* Mo(110) with a (2×1) overlayer of 0.5 ML O in threefold hollow sites, HfCl4 adsorbed on a full inhibitor layer of aniline (bound by aniline → C6H6N* + ½ H2; 3.9 per nm²), less one molecule per cell,, 1.82 nm² cell, gas at 10 Pa: transition-state theory on rev-vdW-DF2//r2SCAN+rVV10 (remark: not checked against measurements; it binds more strongly between the inhibitors; rates may be too high at low temperature; with estimated vibrations) log10(equilibrium coverage) of the molecularly adsorbed species at 250 °C, as a fraction of sites and with reactions neglected -8.3
* hydroxylated ($\bar{1}$11) surface of monoclinic HfO$_{2}$ with terminal and bridging OH coverages of 2.3 and 2.3 nm⁻², respectively, tetrakis(dimethylamido)hafnium adsorbed on a full inhibitor layer of (dimethylamino)trimethylsilane (bound by SiMe3(NMe2) + H* → SiC3H9* + C2H7N; 3.1 per nm²), less one molecule per cell,, 1.31 nm² cell, gas at 10 Pa: transition-state theory on rev-vdW-DF2//r2SCAN+rVV10 (remark: not checked against measurements; the reference layer relaxed to a lower form; with estimated vibrations) log10(equilibrium coverage) of the molecularly adsorbed species at 250 °C, as a fraction of sites and with reactions neglected -10.6
* bare (111) face of copper, Si(NCO)4 adsorbed, 0.88 nm² cell, gas at 10 Pa: transition-state theory on optB88-vdW//r2SCAN+rVV10 (remark: not checked against measurements) log10(equilibrium coverage) of the molecularly adsorbed species at 250 °C, as a fraction of sites and with reactions neglected -7.0
* Ge(100)-2×1:H, with a single H on every dimer atom, MoCl5 adsorbed, 1.28 nm² cell, gas at 10 Pa: transition-state theory on rev-vdW-DF2//r2SCAN+rVV10 (remark: not checked against measurements; an electron probably moves on adsorption) log10(equilibrium coverage) of the molecularly adsorbed species at 250 °C, as a fraction of sites and with reactions neglected -5.5
* TiN(100) (clean surface), tricarbonyl(trimethylenemethane)ruthenium adsorbed on a full inhibitor layer of 1-octanethiol (bound by OctSH → C8H17S* + ½ H2; 5.6 per nm²), 1.78 nm² cell, gas at 10 Pa: transition-state theory on r2SCAN+rVV10 (remark: not checked against measurements; with estimated vibrations) log10(equilibrium coverage) of the molecularly adsorbed species at 250 °C, as a fraction of sites and with reactions neglected -11.5
* bare (110) face of tungsten, tetrakis(dimethylamido)hafnium adsorbed on a full inhibitor layer of butanethiol (bound by BuSH → C4H9S* + ½ H2; 6.1 per nm²), 1.48 nm² cell, gas at 10 Pa: transition-state theory on rev-vdW-DF2//r2SCAN+rVV10 (remark: not checked against measurements; with estimated vibrations) log10(equilibrium coverage) of the molecularly adsorbed species at 250 °C, as a fraction of sites and with reactions neglected -12.1
* amorphous Si3N4 with 4.3 NH2 and 4.3 NH per nm², H2O adsorbed on a full inhibitor layer of octylphosphonic acid (bound by OctPO3H2 + NH2* → PC8H18O3* + NH3; 4.3 per nm²), 1.16 nm² cell, gas at 10 Pa: transition-state theory on HSE06-D3(BJ)//r2SCAN+rVV10 (remark: r2SCAN+rVV10 missed its lab check on layers' densities and losses; one patch of a glass that a learned potential made; the slab has a lower form) log10(equilibrium coverage) of the molecularly adsorbed species at 250 °C, as a fraction of sites and with reactions neglected -11.6
* amorphous SiO$_{2}$ with 4.1×10¹⁴ OH/cm², bis(N,N'-diisopropylacetamidinato)cobalt adsorbed on a full inhibitor layer of (dimethylamino)trimethylsilane (bound by SiMe3(NMe2) + H* → SiC3H9* + C2H7N; 2.8 per nm²), 1.45 nm² cell, gas at 10 Pa: transition-state theory on rev-vdW-DF2//r2SCAN+rVV10 (remark: not checked against measurements; one patch of a glass that a learned potential made; the slab has a lower form; with estimated vibrations) log10(equilibrium coverage) of the molecularly adsorbed species at 250 °C, as a fraction of sites and with reactions neglected -9.9
* amorphous Ta2O5 with 4.7 OH per nm², carrying the product of Mo(cht)(CO)3 → Mo(cht)(CO)2* + CO, H2 adsorbed, 1.27 nm² cell, gas at 10 Pa: transition-state theory on r2SCAN+rVV10 (remark: not checked against measurements; one patch of a glass that a learned potential made; the slab has a lower form) log10(equilibrium coverage) of the molecularly adsorbed species at 250 °C, as a fraction of sites and with reactions neglected -8.4
* bare amorphous Al$_{2}$O$_{3}$ substrate, bis(ethylbenzene)molybdenum adsorbed, 1.11 nm² cell, gas at 10 Pa: transition-state theory on HSE06-D3(BJ)//r2SCAN+rVV10 (remark: not checked against measurements; crowded by its periodic images; includes a rearrangement of the surface; one patch of a glass that a learned potential made) log10(equilibrium coverage) of the molecularly adsorbed species at 250 °C, as a fraction of sites and with reactions neglected 0.0
* bare (0001) face of ruthenium, H2O adsorbed on a full inhibitor layer of chlorotrimethylsilane (bound by SiMe3Cl → SiC3H8Cl* + ½ H2; 2.5 per nm²), 1.57 nm² cell, gas at 10 Pa: transition-state theory on rev-vdW-DF2//r2SCAN+rVV10 (remark: r2SCAN+rVV10 missed its lab check on layers' densities and losses; includes a rearrangement of the surface; some of the layer's molecules broke further as it was packed) log10(equilibrium coverage) of the molecularly adsorbed species at 250 °C, as a fraction of sites and with reactions neglected -8.2
* Si(100)-2×1:Cl, with a single Cl on every dimer atom, tetrakis(ethylmethylamido)hafnium adsorbed, 1.18 nm² cell, gas at 10 Pa: transition-state theory on optB88-vdW//r2SCAN+rVV10 (remark: not checked against measurements; an electron probably moves on adsorption; crowded by its periodic images) log10(equilibrium coverage) of the molecularly adsorbed species at 250 °C, as a fraction of sites and with reactions neglected -6.2
* wurtzite CoO(0001) with 5.7 bridging OH per nm² (a model of native cobalt oxide), bis(ethylcyclopentadienyl)ruthenium adsorbed on a full inhibitor layer of (dimethylamino)trimethylsilane (bound by SiMe3(NMe2) + H* → SiC3H9* + C2H7N; 2.8 per nm²), 1.40 nm² cell, gas at 10 Pa: transition-state theory on HSE06-D3(BJ)//r2SCAN+rVV10 (remark: not checked against measurements; with estimated vibrations) log10(equilibrium coverage) of the molecularly adsorbed species at 250 °C, as a fraction of sites and with reactions neglected -8.9